zinc-blende aluminum antimonide (110), 15.2 Å slab by GGA-PBEsol → IP 4.85 eV [experiment: ionisation energy 5.22 eV (single crystal, (110) face, 2e+17 carriers per cm³, 300 K, p-type, photoemission threshold)]
trigonal Mg3ZnO4 (11-20) [P3m1], 6.4 Å slab by TPSS → IP 5.29 eV
tetragonal InAlSb2 (110) [I-42d], 6.7 Å slab by revPBE+D3(BJ) → IP 4.54 eV
hexagonal HCdOCl (11-20) [P63mc], 5.5 Å slab by r2SCAN+rVV10 → IP 7.62 eV